Simulation summary

When an O atom (bonded to 2 In and 2 Ga; 3.14 Å from the defect) at interstitial H (charge -1; as a hydroxyl; nearest metals In at 2.6 Å, In at 2.7 Å, Ga at 2.8 Å, In at 2.8 Å and In at 3.0 Å) in a-InGaZnO4 model prepared by cooling at 270 K/ps is calculated with HSE06 on r²SCAN geometries (remark: such values missed their lab check; a learned potential made the glass; metals trap two of the electrons, and in HSE06 such forms are almost never as stable as charge +1; includes a lasting rearrangement of the glass), the quadrupole coupling C_Q of ¹⁷O is 2.12 MHz.